First-principles data

When zinc blende BP (applied [110]–[001] shear of +1.5%) is calculated with GFN1-xTB (tight binding), the energy relative to the unstrained cell is 1.330 meV/atom and the shear stress is 2.385 GPa.

We ran PBEsol on LaY2LuO6 (space group P3m1) (-1.5% biaxial strain in the (0001) plane) and found that its energy relative to the unstrained cell is 5.366 meV/atom and its mean in-plane stress, positive in tension is -4.243 GPa.

We ran PET-OMAD-S (machine-learned potential) on Al2InN6Sc2Y (space group No. 8) (applied [001]–[010] shear of +3%) and found that its energy relative to the unstrained cell is 4.613 meV/atom and its shear stress is 4.488 GPa.

When Br3NaSn (space group No. 36) ((010) biaxial strain, ε_∥ = +1.5%, ε_⊥ = 0) is calculated with rVV10, the energy relative to the unstrained cell is 1.594 meV/atom and the mean in-plane stress, positive in tension is 0.509 GPa.

When ordered Mg0.75Zn0.25Te (space group No. 215) (+3% equibiaxial strain in (111)) is calculated with r2SCAN, the energy relative to the unstrained cell is 13.12 meV/atom and the mean in-plane stress, positive in tension is 2.094 GPa.

We ran r²SCAN+rVV10 on BaIPb (space group No. 166) (+1% [11-20] uniaxial strain) and found that its energy relative to the unstrained cell is 0.316 meV/atom and its uniaxial stress, positive in tension is 0.234 GPa.

When ordered BaZr0.5Ti0.5N2 (space group No. 99) (-1.2% equibiaxial strain in (001)) is calculated with PBEsol, the energy relative to the unstrained cell is 3.335 meV/atom and the mean in-plane stress, positive in tension is -2.607 GPa.

When stannite-type Cu2HgSe4Sn (+0.5% [110] uniaxial strain) is calculated with SevenNet-l3i5+D3(BJ) (machine-learned potential), the energy relative to the unstrained cell is 0.087 meV/atom and the uniaxial stress, positive in tension is 0.230 GPa.

When zinc blende BeS (-2% [110] uniaxial strain) is calculated with r2SCAN, the energy relative to the unstrained cell is 3.365 meV/atom and the uniaxial stress, positive in tension is -3.701 GPa.

When ordered AgCl0.75Br0.25 (space group No. 121) (+1.5% strain along [001], no Poisson relaxation) is calculated with GFN1-xTB (tight binding), the energy relative to the unstrained cell is 0.876 meV/atom and the uniaxial stress, positive in tension is 0.649 GPa.

We ran r²SCAN+D3(BJ) on γ-GaSe (space group R3m) (+2% uniaxial strain along [1-100]) and found that its energy relative to the unstrained cell is 2.830 meV/atom and its uniaxial stress, positive in tension is 1.839 GPa.

We ran PBEsol+D3(BJ) on kesterite-type Cu2S4SnZn ((001) biaxial strain, ε_∥ = +2.4%, ε_⊥ = 0) and found that its energy relative to the unstrained cell is 12.30 meV/atom and its mean in-plane stress, positive in tension is 4.166 GPa.

We ran PBEsol on CdNa2STe (space group No. 156) (applied [1-100]–[0001] shear of +3.38%) and found that its energy relative to the unstrained cell is 1.340 meV/atom and its shear stress is 0.497 GPa.

We ran PBEsol on BaCu2Mg2 (space group No. 139) (-1.5% [001] uniaxial strain) (remark: doubtful) and found that its energy relative to the unstrained cell is 0.703 meV/atom.

We ran MACE-MPA-0 (machine-learned potential) on HfOZr (space group No. 156) (applied [0001]–[1-100] shear of +1.2%) and found that its energy relative to the unstrained cell is 0.547 meV/atom and its shear stress is 0.914 GPa.

We ran AM05 on GaRhS (space group No. 31) (+1% [010] uniaxial strain) and found that its energy relative to the unstrained cell is 0.894 meV/atom and its uniaxial stress, positive in tension is 1.788 GPa.

When NbAg4 (space group I4/m) (-2% biaxial strain in the (001) plane) is calculated with PET-OMAD-S (machine-learned potential), the energy relative to the unstrained cell is 5.482 meV/atom and the mean in-plane stress, positive in tension is -2.989 GPa.

We ran r2SCAN on ordered In1.5Al0.5Se3 (space group No. 146) (+0.75% equibiaxial strain in (0001)) and found that its energy relative to the unstrained cell is 1.182 meV/atom and its mean in-plane stress, positive in tension is 1.014 GPa.

We ran PBEsol on HfZrO4 (space group Pc) (-0.5% biaxial strain in the (001) plane) and found that its energy relative to the unstrained cell is 0.718 meV/atom and its mean in-plane stress, positive in tension is -2.069 GPa.

When Al2As3B (space group No. 156) (+0.5% [0001] uniaxial strain) is calculated with r2SCAN, the energy relative to the unstrained cell is 0.291 meV/atom and the uniaxial stress, positive in tension is 0.929 GPa.

When AsHSr (space group No. 11) (-0.8% equibiaxial strain in (010)) is calculated with PET-OMAD-S (machine-learned potential), the energy relative to the unstrained cell is 0.535 meV/atom and the mean in-plane stress, positive in tension is -0.514 GPa.

We ran PBEsol on Ga5InP5Sb (space group No. 156) ((0001) biaxial strain, ε_∥ = +2.4%, ε_⊥ = 0) and found that its energy relative to the unstrained cell is 13.48 meV/atom and its mean in-plane stress, positive in tension is 3.827 GPa.

We ran r2SCAN on Mg2SnS3O (space group Cm) (+3.6% shear strain between [001] and [010]) and found that its energy relative to the unstrained cell is 1.777 meV/atom and its shear stress is 0.737 GPa.

We ran GFN1-xTB (tight binding) on AsGa (+3% [001] uniaxial strain) and found that its energy relative to the unstrained cell is 3.841 meV/atom and its uniaxial stress, positive in tension is 1.760 GPa.

When orthorhombic LaO3Y (space group No. 62) (+2.4% equibiaxial strain in (001)) is calculated with PBEsol, the energy relative to the unstrained cell is 11.67 meV/atom and the mean in-plane stress, positive in tension is 5.072 GPa.

When Cu2ZnI4 (space group I-42m) (+2% uniaxial strain along [100], other dimensions held) is calculated with r²SCAN+D3(BJ)-ATM, the energy relative to the unstrained cell is 1.343 meV/atom and the uniaxial stress, positive in tension is 0.692 GPa.

When Au2S (space group No. 224) (+0.8% [111] uniaxial strain) is calculated with CHGNet 0.3.0 (machine-learned potential), the energy relative to the unstrained cell is 0.012 meV/atom and the uniaxial stress, positive in tension is -0.053 GPa.

When BaCaMgTe3 (space group No. 63) (+1.5% equibiaxial strain in (100)) is calculated with r2SCAN, the energy relative to the unstrained cell is 2.133 meV/atom and the mean in-plane stress, positive in tension is 0.632 GPa.

When ordered Cd0.5Zn0.5Se (space group No. 115) ((001) biaxial strain, ε_∥ = +2%, ε_⊥ = 0) is calculated with Stillinger-Weber (force field), the energy relative to the unstrained cell is 8.680 meV/atom and the mean in-plane stress, positive in tension is 2.673 GPa.

We ran CHGNet 0.3.0+D3(BJ) (machine-learned potential) on YInO3 (space group Pnma) (+3% biaxial strain in the (001) plane, other dimensions held) and found that its energy relative to the unstrained cell is 20.91 meV/atom and its mean in-plane stress, positive in tension is 7.931 GPa.

We ran r²SCAN+D3(BJ) on Br6K2Th (space group No. 162) (+2% strain along [11-20], no Poisson relaxation) and found that its energy relative to the unstrained cell is 0.942 meV/atom and its uniaxial stress, positive in tension is 0.371 GPa.

We ran SevenNet-l3i5 (machine-learned potential) on Fe2PdPt (space group No. 123) ((001) biaxial strain, ε_∥ = +2.4%, ε_⊥ = 0) and found that its energy relative to the unstrained cell is 17.35 meV/atom and its mean in-plane stress, positive in tension is 8.133 GPa.